Task: estimate the r2SCAN+rVV10 shifted to the HSE06 gap result for CsYMgSe3 in P21/m.
Answer: direct absorption edge (α = 1 μm⁻¹) 3.66 eV, calculated blueshift of the absorption onset from the bandgap 0.46 eV, direct absorption edge (α = 10 μm⁻¹) 3.91 eV, α_direct at λ = 589 nm 0.00 per μm and theoretical maximum power conversion efficiency of a 0.5 μm thick solar cell from direct absorption 0.6 %

Task: estimate the r2SCAN+rVV10 result for CdMoPoO6 in P-421m.
Answer: ab-plane effective electron mass 1.0 m_0 and electron effective mass me* along the c direction 7.6 m_0

Q: What does r2SCAN+rVV10 give for the barium rhodium antimonide BaRh₂Sb in R3̄m?
A: The average Bader volume per Ba atom is 27.6 Å3, the average Bader volume per Rh atom is 22.1 Å3 and the average Bader volume per Sb atom is 25.3 Å3.

Task: estimate the DFT-r2SCAN result for ZrCu2Zn in Fm-3m.
Answer: plasma frequency ωp 4.47 eV, rms band velocity at the Fermi level 5.96 ×10⁵ m/s and interconnect figure of merit ρλ 15.1 ×10⁻¹⁶ Ω m²

Task: estimate the r2SCAN+rVV10 result for LiI in Fm-3m.
Answer: energy separation between the two highest valence bands 0.00 eV

Task: estimate the DFT-r2SCAN result for HfTiMoRh intermetallic in P4mm.
Answer: atomic volume 16.4 Å³/atom

Task: estimate the DFT-r2SCAN result for LaCuAl2Si in I4mm.
Answer: atomic volume 18.6 Å³/atom

Task: estimate the DFT-r2SCAN result for KSr₄(BO₃)₃ in Ama2.
Answer: pressure derivative of the band gap 73.4 meV/GPa, calculated ∂Eg/∂(ln V) -6.14 eV, calculated V(∂Eg^dir/∂V) -6.04 eV and modulus of hydrostatic compression 83.7 GPa

Task: estimate the DFT-r2SCAN result for YSc₂Al₆ intermetallic in P6/mmm.
Answer: average Bader charge of Y 1.33 e, average Bader charge of Sc 1.37 e and average Bader charge of Al -0.68 e

Q: What does r2SCAN+rVV10 give for Fr₂AgCmCl₆ in Fm3̄m?
A: The formation energy is -2.15 eV atom⁻¹.

Q: What does r2SCAN+U give for the cadmium chromium tin oxide CdCr₂SnO₆ in R3?
A: The hole eff. mass (ab plane) is 8.7 m_0 and the hole eff. mass (c direction) is 20 m_0.

Q: What does DFT-r2SCAN give for Li4CeNp3S8 in R-3m?
A: The closest Li–S contact distance is 2.77 Å, the closest Np–S contact distance is 2.81 Å and the closest Ce–S contact distance is 2.84 Å.

Task: estimate the DFT-r2SCAN result for Zr₃Ni₄ intermetallic in R3̄.
Answer: color coordinate L* 78, colour parameter a* -2, b* 0.00 and chroma (C*ab) 2

Q: What does r2SCAN+U give for the barium manganese fluoride BaMnF₆ in R3̄?
A: The magnetic moment is 0.38 μB/atom.

Task: estimate the r2SCAN+U shifted to the HSE06 gap result for Co₃Mn(PO₄)₄ in Pm.
Answer: calculated blueshift of the absorption onset from the bandgap 0.13 eV, direct absorption edge (α = 10 μm⁻¹) 2.74 eV, α_direct at λ = 589 nm 0.00 per μm and theoretical maximum power conversion efficiency of a 0.5 μm thick solar cell from direct absorption 14.0 %

Task: estimate the DFT-r2SCAN result for Hf₂Ni₃Al₅ intermetallic in Cmc2₁.
Answer: plasma frequency ωp 3.26 eV, rms band velocity at the Fermi level 4.04 ×10⁵ m/s, interconnect figure of merit ρλ 19.6 ×10⁻¹⁶ Ω m², smallest principal plasma frequency 1.52 eV, maximum plasma frequency 4.81 eV and ρ0λ along the best axis 9.49 ×10⁻¹⁶ Ω m²

Task: estimate the r2SCAN+rVV10 result for Rb2MgCdAs2 in P-4m2.
Answer: Pugh ratio (K/G) 1.72, vl 3.40 km/s, transverse sound velocity 1.95 km/s, mean sound speed 2.16 km/s, characteristic Debye temperature Θ 211 K and κ_min 0.44 W/m·K

Q: What does r2SCAN+U give for NiGa2O4 in Imma?
A: The effective mass of holes in the b direction is 0.70 m_0, the hole eff. mass (a direction) is 5.3 m_0 and the hole eff. mass (c direction) is 19 m_0.

Task: estimate the DFT-r2SCAN result for the barium yttrium platinum oxide Ba₈Y₃Pt₄O₁₈ in Pm3̄m.
Answer: Fermi-level density of states 0.41 per eV per atom

Q: What does DFT-r2SCAN give for HoNiGe in Pnma?
A: The color coordinate L* is 72, the colour parameter a* is 2, the b* is 4 and the chroma (C*ab) is 4.

Task: estimate the DFT-r2SCAN result for the scandium nickel arsenide ScNi₄As₂ in P4₂/mnm.
Answer: plasma frequency ωp 2.96 eV, rms band velocity at the Fermi level 2.79 ×10⁵ m/s, interconnect figure of merit ρλ 17.0 ×10⁻¹⁶ Ω m², smallest principal plasma frequency 2.45 eV, maximum plasma frequency 3.78 eV and ρ0λ along the best axis 10.7 ×10⁻¹⁶ Ω m²

Q: What does r2SCAN+rVV10 give for C₈H₁₅NO₆ in P1?
A: The average Bader volume per C atom is 7.0 Å3, the average Bader volume per H atom is 5.2 Å3, the average Bader volume per O atom is 16.5 Å3 and the average Bader volume per N atom is 12.2 Å3.

Q: What does r2SCAN+rVV10 give for C12H10Cl3P in C2/c?
A: The average Bader volume per C atom is 11.5 Å3, the average Bader volume per H atom is 6.4 Å3, the average Bader volume per P atom is 6.8 Å3 and the average Bader volume per Cl atom is 30.0 Å3.

Q: What does DFT-r2SCAN give for La₈FeCo₂ intermetallic in C2/m?
A: The La 5d projected DOS at the Fermi level (states/eV per La atom) is 0.82, the La 4f projected DOS at the Fermi level (states/eV per La atom) is 0.082, the Fe 3d projected DOS at the Fermi level (states/eV per Fe atom) is 0.64 and the Co 3d projected DOS at the Fermi level (states/eV per Co atom) is 0.46.